Computed values

PBEsol on HSE06 geometries gives the Si_C–B_C pair in 4H-SiC (space group P6₃mc, #186) (4H polytype, charge 0, spin 1/2, on the quasi-cubic site of C and the quasi-cubic site of C, about C1 symmetry, nucleus: C with 4 Si at 1.88 to 1.90 Å, 6.15 Å from the atom with the most spin) an isotropic HFCC for ¹³C of 11.0 MHz, an anisotropic ¹³C HFC A_aniso (A∥ = A_iso + 2A_aniso) of 4.08 MHz and a Voronoi spin population of the atom of 0.041 electrons.
hybrid DFT (HSE06) predicts that the O_C–Ge_C pair in C (space group Fd3̄m, #227) (charge +1, spin 1/2, about Cs symmetry, nucleus: C with 4 C at 1.53 to 1.55 Å, 2.32 Å from the atom with the most spin, mean of 2 alike) has an isotropic HFCC for ¹³C of 41.5 MHz, an anisotropic ¹³C HFC A_aniso (A∥ = A_iso + 2A_aniso) of 5.14 MHz, a Voronoi spin population of the atom of 0.042 electrons, an atomic s spin population ρ_s (PAW sphere) of 0.006 electrons and a PAW-sphere p spin population of the atom of 0.024 electrons.